Computed values

When monoclinic MnNiNd2O6 in P21/c is calculated with r2SCAN+U, the rms displacement along one axis at 0 K (Nd) is 0.032 Å, the rms displacement along one axis at 0 K (Ni) is 0.037 Å, the rms displacement along one axis at 0 K (Mn) is 0.033 Å and the rms displacement along one axis at 0 K (O) is 0.055 Å.
We ran DFT (r2SCAN) on cubic pyrochlore Y2Ge2O7 and found that its rms displacement along one axis at 0 K (Y) is 0.036 Å, its rms displacement along one axis at 0 K (Ge) is 0.032 Å and its rms displacement along one axis at 0 K (O) is 0.051 Å.
We ran DFT (r2SCAN) on CsWF7 in Pa-3 and found that its rms displacement along one axis at 0 K (Cs) is 0.051 Å, its rms displacement along one axis at 0 K (W) is 0.041 Å and its rms displacement along one axis at 0 K (F) is 0.078 Å.
When cubic Zn3Ca3Te2O12 in Ia-3d is calculated with DFT (r2SCAN), the rms displacement along one axis at 0 K (Ca) is 0.047 Å, the rms displacement along one axis at 0 K (Zn) is 0.041 Å, the rms displacement along one axis at 0 K (Te) is 0.028 Å and the rms displacement along one axis at 0 K (O) is 0.055 Å.
We ran DFT (r2SCAN) on IrPTe in Pbca and found that its rms displacement along one axis at 0 K (Ir) is 0.026 Å, its rms displacement along one axis at 0 K (P) is 0.041 Å and its rms displacement along one axis at 0 K (Te) is 0.030 Å.
We ran r2SCAN+rVV10 on K6MnTe4 in P63mc and found that its rms displacement along one axis at 0 K (K) is 0.069 Å, its rms displacement along one axis at 0 K (Mn) is 0.052 Å and its rms displacement along one axis at 0 K (Te) is 0.047 Å.
When monoclinic Sm2C3N6 in C2/m is calculated with DFT (r2SCAN), the rms displacement along one axis at 0 K (Sm) is 0.032 Å, the rms displacement along one axis at 0 K (C) is 0.057 Å and the rms displacement along one axis at 0 K (N) is 0.062 Å.
We ran DFT (r2SCAN) on tetragonal Zn3P2 and found that its rms displacement along one axis at 0 K (Zn) is 0.054 Å and its rms displacement along one axis at 0 K (P) is 0.051 Å.
We ran DFT (r2SCAN) on CsCl-type AuCs and found that its rms displacement along one axis at 0 K (Cs) is 0.052 Å and its rms displacement along one axis at 0 K (Au) is 0.052 Å.
When cubic Al2Ru3La5 in I213 is calculated with DFT (r2SCAN), the rms displacement along one axis at 0 K (La) is 0.040 Å, the rms displacement along one axis at 0 K (Ru) is 0.045 Å and the rms displacement along one axis at 0 K (Al) is 0.054 Å.
When orthorhombic VMnCuS4 in Imma is calculated with DFT (r2SCAN), the rms displacement along one axis at 0 K (Cu) is 0.046 Å, the rms displacement along one axis at 0 K (Mn) is 0.043 Å, the rms displacement along one axis at 0 K (V) is 0.047 Å and the rms displacement along one axis at 0 K (S) is 0.049 Å.
When BaFe3(PO4)3 in Imma is calculated with r2SCAN+U, the rms displacement along one axis at 0 K (Ba) is 0.038 Å, the rms displacement along one axis at 0 K (Fe) is 0.042 Å, the rms displacement along one axis at 0 K (P) is 0.039 Å and the rms displacement along one axis at 0 K (O) is 0.056 Å.
We ran DFT (r2SCAN) on δ-Y2S3 and found that its rms displacement along one axis at 0 K (Y) is 0.040 Å and its rms displacement along one axis at 0 K (S) is 0.051 Å.
When hexagonal SnAuY in P63mc is calculated with DFT (r2SCAN), the rms displacement along one axis at 0 K (Y) is 0.040 Å, the rms displacement along one axis at 0 K (Au) is 0.036 Å and the rms displacement along one axis at 0 K (Sn) is 0.036 Å.
We ran r2SCAN+U+rVV10 on tetragonal CrSr2O3Br in P4/nmm and found that its rms displacement along one axis at 0 K (Sr) is 0.039 Å, its rms displacement along one axis at 0 K (Cr) is 0.037 Å, its rms displacement along one axis at 0 K (O) is 0.059 Å and its rms displacement along one axis at 0 K (Br) is 0.045 Å.
We ran DFT (r2SCAN) on kesterite SnMgCu2Se4 and found that its rms displacement along one axis at 0 K (Cu) is 0.055 Å, its rms displacement along one axis at 0 K (Mg) is 0.061 Å, its rms displacement along one axis at 0 K (Sn) is 0.039 Å and its rms displacement along one axis at 0 K (Se) is 0.044 Å.
When orthorhombic AlBiAg2S4 in Pmn21 is calculated with DFT (r2SCAN), the rms displacement along one axis at 0 K (Ag) is 0.057 Å, the rms displacement along one axis at 0 K (Bi) is 0.041 Å, the rms displacement along one axis at 0 K (Al) is 0.054 Å and the rms displacement along one axis at 0 K (S) is 0.057 Å.
We ran r2SCAN+rVV10 on tetragonal FeMnSe2 in P-4m2 and found that its rms displacement along one axis at 0 K (Mn) is 0.049 Å, its rms displacement along one axis at 0 K (Fe) is 0.049 Å and its rms displacement along one axis at 0 K (Se) is 0.046 Å.
When monoclinic Ti2PbO6 in C2/m is calculated with DFT (r2SCAN), the rms displacement along one axis at 0 K (Pb) is 0.031 Å, the rms displacement along one axis at 0 K (Ti) is 0.039 Å and the rms displacement along one axis at 0 K (O) is 0.057 Å.
When CsCrP2O7 in P21/c is calculated with r2SCAN+U, the rms displacement along one axis at 0 K (Cs) is 0.044 Å, the rms displacement along one axis at 0 K (Cr) is 0.037 Å, the rms displacement along one axis at 0 K (P) is 0.039 Å and the rms displacement along one axis at 0 K (O) is 0.059 Å.
We ran DFT (r2SCAN) on orthorhombic TiK2O3 in Cmcm and found that its rms displacement along one axis at 0 K (K) is 0.061 Å, its rms displacement along one axis at 0 K (Ti) is 0.041 Å and its rms displacement along one axis at 0 K (O) is 0.066 Å.
When monoclinic Ni2ZnAgF8 in C2/m is calculated with r2SCAN+U, the rms displacement along one axis at 0 K (Ag) is 0.037 Å, the rms displacement along one axis at 0 K (Zn) is 0.042 Å, the rms displacement along one axis at 0 K (Ni) is 0.041 Å and the rms displacement along one axis at 0 K (F) is 0.064 Å.
When cubic Sc5CuTe8 in F-43m is calculated with r2SCAN+rVV10, the rms displacement along one axis at 0 K (Cu) is 0.053 Å, the rms displacement along one axis at 0 K (Sc) is 0.051 Å and the rms displacement along one axis at 0 K (Te) is 0.041 Å.
When Hf3Te2 in I4/mmm is calculated with r2SCAN+rVV10, the rms displacement along one axis at 0 K (Hf) is 0.031 Å and the rms displacement along one axis at 0 K (Te) is 0.035 Å.